Simulation summary

* BeZnSeTe in R3m, uniaxial strain ∥ [1-100]: +1.5%: r2SCAN cell volume per atom 22.9 Å³ per atom